First-principles data

β-Si$_3$N$_4$(0001) (6.0 NH$_2$/nm², 6.0 NH/nm²), F atom (bonded to C; 2.2 Å above the adsorbate-free surface's top heavy atom; one of 3 alike) of intact adsorbed hexafluoroacetylacetone (enol), areal coverage of 0.67 per square nanometer
functional: HSE06 ΔSCF on r2SCAN+rVV10 geometries
remark: not checked against measurements; at best metastable, as a reacted form is lower
F 1s CLS w.r.t. the C-bound F site of gas-phase H(hfac) (heavy-neighbour distance 1.35 Å): -3.22 eV

Ru(0001)-p(2×2)-O (θ = 1/4, hcp sites), F atom (bonded to Ru of the surface) of intact adsorbed ClF3, areal coverage of 0.99 per square nanometer
functional: RPBE ΔSCF on r2SCAN+rVV10 geometries
remark: not checked against measurements; partly dissociated, with a bond stretched by over 18%; at best metastable, as a reacted form is lower
F 1s CLS w.r.t. Cl-bound F in ClF$_3$(g) (heavy-neighbour distance 1.71 Å, adsorbate-free surface WF added): -4.59 eV

clean AlN(10$\bar{1}$0), F atom (bonded to W, and to Al of the surface; one of 3 alike) of intact adsorbed WF6, areal coverage of 1.08 per square nanometer
functional: r2SCAN ΔSCF on r2SCAN+rVV10 geometries
remark: not checked against measurements; partly dissociated, with a bond stretched by over 18%; at best metastable, as a reacted form is lower; less sure, as electrons probably drifted into a level that the hole pulls down
F 1s XPS chemical shift referenced to the F atom bonded to W in the free WF$_6$ molecule: -2.33 eV
F 1s final-state shift (screening part only) vs. W-bonded F in WF$_6$(g): -1.13 eV

bare ($\bar{1}$11) surface of monoclinic ZrO$_2$, F atom (bonded to Zr of the surface; one of 2 alike) of reacted NF3 (split into NO (with O from the slab, with no bond to the surface) and 3 × F (on Zr)), areal coverage of 0.75 per square nanometer
functional: r2SCAN ΔSCF on r2SCAN+rVV10 geometries
remark: not checked against measurements; other products may be lower
F 1s XPS chemical shift referenced to the F atom bonded to N in the free NF$_3$ molecule: -5.47 eV
initial-state contribution to the fluorine 1s chemical shift from fluorine bonded to nitrogen in NF$_3$ vapour: -2.95 eV
F 1s final-state shift (screening part only) vs. N-bonded F in NF$_3$(g): -2.52 eV

Si (silicon), F$_\text{i}$-S$_\text{Si}$ complex, charge +1, atom: F with 1 Si at 1.62 Å, part of the defect
functional: PBEsol ΔSCF on r2SCAN geometries
remark: such values missed their lab check, which had only other elements; one k-point can split like atoms by about 0.3 eV
F 1s BE shift referenced to the F_i defect with charge +1: -1.99 eV

adsorbate-free Ir (111) facet, F atom (bonded to Mo; F-Mo 1.86 Å) of intact adsorbed MoF6, areal coverage of 0.98 per square nanometer
functional: RPBE ΔSCF on r2SCAN+rVV10 geometries
remark: not checked against measurements; partly dissociated, with a bond stretched by over 18%; a charge-transfer final state, so the main line may lie higher
F 1s core-level shift (CLS) from F bound to Mo in gas-phase MoF$_6$ after conversion to the vacuum scale by adding the adsorbate-free surface's work function: -4.66 eV

bare NiAl(110), F atom (bonded to 2 Al of the surface; one of 2 alike) of reacted NF3 (split into N (on Al and Ni) and 3 × F (on Al)), coverage 1.08 per nm²
functional: r2SCAN ΔSCF on r2SCAN+rVV10 geometries
remark: not checked against measurements; other products may be lower
F 1s core-level shift (CLS) from F bound to N in gas-phase NF$_3$ after conversion to the vacuum scale by adding the adsorbate-free surface's work function: -4.86 eV
F 1s XPS shift due to initial-state effects, relative to N-bound F in NF$_3$ vapor, after adding the work function of the surface without adsorbate: -1.72 eV
F 1s core-level shift minus its initial-state part, both relative to F bonded to N in gas-phase NF$_3$ and with the adsorbate-free surface work function added: -3.14 eV

amorphous InGaZnO4 with 6.9 OH per nm², F atom (in F6Mo; bonded to Mo, and to In of the surface; one of 2 alike) of reacted MoF6 (turned into F6MoO (with O from the slab, on In and Zn)), coverage 0.86 per nm²
functional: r2SCAN ΔSCF on r2SCAN+rVV10 geometries
remark: not checked against measurements; one small patch, and a learned potential made the glass; the surface is metastable, as it has a lower form; other products may be lower
F 1s XPS chemical shift referenced to the F atom bonded to Mo in the free MoF$_6$ molecule: -3.45 eV
initial-state contribution to the fluorine 1s chemical shift from fluorine bonded to molybdenum in MoF$_6$ vapour: -2.37 eV
F 1s final-state shift (screening part only) vs. Mo-bonded F in MoF$_6$(g): -1.08 eV

amorphous SiO$_2$ surface with OH at an areal density of 4.1 nm⁻², F atom (bonded to Si of the surface; one of 2 alike) of reacted NF3 (split into FNO (with O from the slab, with no bond to the surface) and 2 × F (on Si)), areal coverage of 0.69 per square nanometer
functional: r2SCAN ΔSCF on r2SCAN+rVV10 geometries
remark: not checked against measurements; one small patch, and a learned potential made the glass; the surface is metastable, as it has a lower form; other products may be lower
F 1s XPS chemical shift referenced to the F atom bonded to N in the free NF$_3$ molecule: -2.03 eV
initial-state contribution to the fluorine 1s chemical shift from fluorine bonded to nitrogen in NF$_3$ vapour: -1.72 eV
F 1s final-state shift (screening part only) vs. N-bonded F in NF$_3$(g): -0.31 eV

bare InP(110), F atom (bonded to In of the surface) of reacted F2 (split into F (on P) and F (on In)), coverage 0.68 per nm²
functional: r2SCAN ΔSCF on r2SCAN+rVV10 geometries
remark: not checked against measurements; other products may be lower
BE(F 1s) − BE(F 1s, F bonded to F in F$_2$ gas): -9.34 eV
F 1s BE shift due to initial-state effects (reference: F attached to one F in an isolated F$_2$ molecule): -5.72 eV
F 1s final-state shift with respect to F bound to F in gas-phase F$_2$: -3.62 eV

hydroxylated α-Al$_2$O$_3$(0001) (15.3 bridging OH/nm²), F atom (bonded to C; accepting an H bond from O; one of 2 alike) of intact adsorbed CF2, areal coverage of 0.73 per square nanometer
functional: HSE06 ΔSCF on r2SCAN+rVV10 geometries
remark: not checked against measurements
F 1s XPS chemical shift referenced to the F atom bonded to C in the free CF$_2$ molecule: -4.93 eV

adsorbate-free Cu (111) facet, F atom (bonded to C) of intact adsorbed CF, areal coverage of 1.14 per square nanometer
functional: r2SCAN ΔSCF on r2SCAN+rVV10 geometries
remark: not checked against measurements
F 1s core-level shift (CLS) from F bound to H in gas-phase HF after conversion to the vacuum scale by adding the adsorbate-free surface's work function: -3.57 eV
F 1s XPS shift due to initial-state effects, relative to H-bound F in HF vapor, after adding the work function of the surface without adsorbate: 1.78 eV
F 1s core-level shift minus its initial-state part, both relative to F bonded to H in gas-phase HF and with the adsorbate-free surface work function added: -5.35 eV

cubic scandium oxide, H$_\text{i}$-F$_\text{O}$ complex, charge 0, atom: F with 4 Sc at 2.16 to 2.47 Å and 5 O at 2.68 to 2.76 Å, part of the defect
functional: HSE06 ΔSCF on r2SCAN geometries
remark: such values missed their lab check, which had only other elements
F 1s XPS chemical shift vs. F on the O site (q = +1): -0.53 eV

CoSi$_2$(111) (bare, Si-Co-Si termination), F atom (bonded to Si of the surface; one of 3 alike) of reacted SF6 (split into F3S (on Co) and 3 × F (on Si)), areal coverage of 0.91 per square nanometer
functional: r2SCAN ΔSCF on r2SCAN+rVV10 geometries
remark: not checked against measurements; other products may be lower
F 1s core-level shift (CLS) from F bound to S in gas-phase SF$_6$ after conversion to the vacuum scale by adding the adsorbate-free surface's work function: -4.85 eV
F 1s XPS shift due to initial-state effects, relative to S-bound F in SF$_6$ vapor, after adding the work function of the surface without adsorbate: -1.61 eV
F 1s core-level shift minus its initial-state part, both relative to F bonded to S in gas-phase SF$_6$ and with the adsorbate-free surface work function added: -3.24 eV

bare ($\bar{1}$11) surface of monoclinic HfO$_2$, F atom (bonded to 3 Hf of the surface) of reacted WF6 (split into F5W (on Hf and O) and F (on Hf)), areal coverage of 0.76 per square nanometer
functional: PBEsol ΔSCF on r2SCAN+rVV10 geometries
remark: not checked against measurements; other products may be lower
F 1s XPS chemical shift referenced to the F atom bonded to W in the free WF$_6$ molecule: -2.77 eV

bare C54-TiSi2(001), F atom (bonded to Mo, and to 2 Ti of the surface) of intact adsorbed MoF6, coverage 0.64 per nm²
functional: PBEsol ΔSCF on r2SCAN+rVV10 geometries
remark: not checked against measurements; the thin slab distorts; the surface is metastable, as it has a lower form; partly dissociated, with a bond stretched by over 18%; at best metastable, as a reacted form is lower; a bond of the surface opens
F 1s core-level shift (CLS) from F bound to Mo in gas-phase MoF$_6$ after conversion to the vacuum scale by adding the adsorbate-free surface's work function: -3.87 eV

bare NiSi(010), in the setting Pnma, whose b is the shortest axis, F atom (in F3Si; bonded to Si; one of 3 alike) of reacted SiF4 (split into F3Si (on Si) and F (on Si)), coverage 0.89 per nm²
functional: r2SCAN ΔSCF on r2SCAN+rVV10 geometries
remark: not checked against measurements; the thin slab distorts; the surface is metastable, as it has a lower form; other products may be lower
F 1s core-level shift (CLS) from F bound to Si in gas-phase SiF$_4$ after conversion to the vacuum scale by adding the adsorbate-free surface's work function: -3.77 eV
F 1s XPS shift due to initial-state effects, relative to Si-bound F in SiF$_4$ vapor, after adding the work function of the surface without adsorbate: -0.98 eV
F 1s core-level shift minus its initial-state part, both relative to F bonded to Si in gas-phase SiF$_4$ and with the adsorbate-free surface work function added: -2.79 eV

Mo(110) slab with a p(2×1) array of O adatoms in threefold-coordinated hollows (½ monolayer), F atom (bonded to Mo, and to Mo of the surface) of intact adsorbed MoF6, areal coverage of 0.89 per square nanometer
functional: r2SCAN ΔSCF on r2SCAN+rVV10 geometries
remark: not checked against measurements; partly dissociated, with a bond stretched by over 18%; at best metastable, as a reacted form is lower; a bond of the surface opens
F 1s core-level shift (CLS) from F bound to Mo in gas-phase MoF$_6$ after conversion to the vacuum scale by adding the adsorbate-free surface's work function: -3.49 eV
F 1s XPS shift due to initial-state effects, relative to Mo-bound F in MoF$_6$ vapor, after adding the work function of the surface without adsorbate: -0.94 eV
F 1s core-level shift minus its initial-state part, both relative to F bonded to Mo in gas-phase MoF$_6$ and with the adsorbate-free surface work function added: -2.55 eV

GaN (gallium nitride), Ge$_\text{Ga}$-F$_\text{N}$ complex, charge +1, atom: F with 3 Ga at 2.01 to 2.05 Å and 2 N at 2.60 Å, part of the defect
functional: PBEsol ΔSCF on r2SCAN geometries
remark: such values missed their lab check, which had only other elements
F 1s XPS chemical shift vs. F on the N site (q = +2): -1.02 eV

bare anatase TiO2(101), F atom (in F5Mo; bonded to Mo; F-Mo 1.81 Å; one of 2 alike) of reacted MoF6 (split into F5Mo (on O and Ti) and F (on Ti)), coverage 0.86 per nm²
functional: r2SCAN ΔSCF on r2SCAN+rVV10 geometries
remark: not checked against measurements; other products may be lower; less sure, as electrons probably drifted into a level that the hole pulls down
F 1s XPS chemical shift referenced to the F atom bonded to Mo in the free MoF$_6$ molecule: -1.89 eV
F 1s final-state shift (screening part only) vs. Mo-bonded F in MoF$_6$(g): -1.56 eV

clean RuAl(110), F atom (bonded to Al and Ru of the surface) of reacted SiF4 (split into F3Si (on Ru) and F (on Al and Ru)), areal coverage of 1.00 per square nanometer
functional: r2SCAN ΔSCF on r2SCAN+rVV10 geometries
remark: not checked against measurements; other products may be lower
F 1s core-level shift (CLS) from F bound to Si in gas-phase SiF$_4$ after conversion to the vacuum scale by adding the adsorbate-free surface's work function: -5.57 eV
F 1s XPS shift due to initial-state effects, relative to Si-bound F in SiF$_4$ vapor, after adding the work function of the surface without adsorbate: -1.11 eV
F 1s core-level shift minus its initial-state part, both relative to F bonded to Si in gas-phase SiF$_4$ and with the adsorbate-free surface work function added: -4.46 eV

clean MgO(100), F atom (bonded to Si, and to Mg of the surface; one of 4 alike) of intact adsorbed SiF4, areal coverage of 0.71 per square nanometer
functional: r2SCAN ΔSCF on r2SCAN+rVV10 geometries
remark: not checked against measurements
F 1s XPS chemical shift referenced to the F atom bonded to Si in the free SiF$_4$ molecule: -3.34 eV
initial-state contribution to the fluorine 1s chemical shift from fluorine bonded to silicon in SiF$_4$ vapour: -1.76 eV
F 1s final-state shift (screening part only) vs. Si-bonded F in SiF$_4$(g): -1.58 eV

adsorbate-free W (110) facet, F atom (in F5W; bonded to W, and to W of the surface; one of 4 alike) of the adsorbed product of the step WF6 → WF5* + F*, areal coverage of 0.88 per square nanometer
functional: RPBE ΔSCF on r2SCAN+rVV10 geometries
remark: not checked against measurements; the product may have lower forms
F 1s core-level shift (CLS) from F bound to W in gas-phase WF$_6$ after conversion to the vacuum scale by adding the adsorbate-free surface's work function: -3.97 eV

bixbyite In2O3 (Ia-3), F on O's site next to Ga on In's site, charge +1, on the In site with 6 O at 2.13 to 2.23 Å, atom: F with 3 In at 2.18 to 2.28 Å, 1 Ga at 2.66 Å and 4 O at 2.71 to 2.80 Å, part of the defect
functional: r2SCAN ΔSCF
remark: such values missed their lab check, which had only other elements
F 1s XPS chemical shift vs. F on the O site (q = +1): -0.23 eV
initial-state F 1s binding-energy shift with respect to the F_O defect with charge +1: -0.30 eV
final-state contribution to the F 1s core-level shift relative to F on the O site in charge state +1: 0.07 eV